First-principles data

Within PET-OMat-S (machine-learned potential), the ordered In0.4Al0.6Sb(11-20) surface [R3m, #160] (4.5 Å thick film) is found to have an E_surf of 0.4 J/m².
Within PET-OMat-S (machine-learned potential), the beta-FeP4(001) surface [C2/c, #15] (19.2 Å thick film) is found to have an E_surf of 0.8 J/m².
The (010) surface of sodium indium cobalt oxide (Na3In2CoO6) [C2/m, #12] (4.7 Å thick film) was studied in LDA (remark: doubtful: it includes the strain energy of another functional's geometry), where its E_surf equals 1.5 J/m².
Within SevenNet-0 (machine-learned potential), the pyrite-type PdSe2(100) surface (15.8 Å thick film) is found to have an E_surf of 0.0 J/m².
the ZrBrCl(100) surface [P4/nmm, #129] (9.3 Å thick film) was studied in GGA-PBE, where its E_surf equals -0.3 J/m².
the fcc Zr(111) surface (5.1 Å thick film) was studied in GGA-PBEsol, where its E_surf equals 1.7 J/m². Experiment gives Zr (α (hcp), P63/mmc) a mean surface energy of 1.9 J/m².
The (110) surface of cubic K2SiF6 [Fm-3m] (5.7 Å film) was studied in PET-OMAD-S (machine-learned potential), where its E_surf equals 0.2 J/m².
Within EAM (force field), the (001) surface of TiMo2 intermetallic [Fmmm, #69] (13.1 Å thick film) is found to have an E_surf of 2.3 J/m².
The (001) surface of rock-salt TiN [Fm-3m] (6.4 Å film) was studied in GGA-PBE, where its E_surf equals 1.2 J/m².
Within PBE+D3, the (001) surface of BeO [P42/mnm] (12.1 Å film) (remark: doubtful: it includes the strain energy of another functional's geometry) is found to have an E_surf of 2.1 J/m².
The (100) surface of Mg2SnSiN4 [I-4] (4.7 Å film) was studied in GGA-PBEsol, where its E_surf equals 1.6 J/m².
the delafossite PdCoO2(11-20) surface [R-3m, #166] (8.4 Å thick film) was studied in PET-MAD-S 1.6 (machine-learned potential), where its E_surf equals 2.0 J/m².
the monoclinic In2Ge2O7(110) surface (10.6 Å thick film) was studied in LDA (remark: doubtful: it includes the strain energy of another functional's geometry), where its E_surf equals 1.2 J/m².
The (100) surface of CuSe2 [Pnnm] (7.5 Å film) was studied in GGA-PBEsol, where its E_surf equals 0.6 J/m².
Within GGA-PBEsol, the ordered In0.5Ga0.5As0.5Sb0.5(11-20) surface [P3m1, #156] (10.7 Å thick film) is found to have an E_surf of 0.5 J/m².
Within PET-OMAD-S (machine-learned potential), the (001) surface of niobium oxide (NbO2) [C2/m, #12] (12.6 Å thick film) is found to have an E_surf of 0.7 J/m².
The (100) surface of scandium indium gallium nitride (ScInGaN3) [P2_1/m, #11] (16.7 Å thick film) was studied in PET-OMAD-S (machine-learned potential), where its E_surf equals 2.5 J/m².
Within PET-OMat-S (machine-learned potential), the (100) surface of cobalt palladium germanide (CoPdGe2) [Pmn2_1, #31] (5.1 Å thick film) is found to have an E_surf of 1.2 J/m².
the Al2CS(11-20) surface [R3m, #160] (5.1 Å thick film) was studied in GGA-PBEsol, where its E_surf equals 1.0 J/m².
The (010) surface of Hf2Ti2CN [Cmmm] (15.3 Å film) was studied in SevenNet-l3i5 (machine-learned potential), where its E_surf equals 1.6 J/m².
Within r²SCAN, the (110) surface of Ni2ZnGa intermetallic [P4/mmm, #123] (4.0 Å thick film) (remark: doubtful: it includes the strain energy of another functional's geometry) is found to have an E_surf of 1.5 J/m².
Within GGA-PBEsol, the (100) surface of BiPO4 [Cmcm] (10.5 Å film) is found to have an E_surf of 0.4 J/m².
Within GGA-PBEsol, the (10-10) surface of Mg5Pb intermetallic [P-62m, #189] (9.6 Å thick film) is found to have an E_surf of 0.8 J/m².
Within PET-OMat-S (machine-learned potential), the La4N2S3(100) surface [Pnnm, #58] (10.2 Å thick film) (remark: doubtful: the cells may differ in a second way, such as a distortion that only some of them made, so their differences needn't come from the stated change) is found to have an E_surf of 0.9 J/m².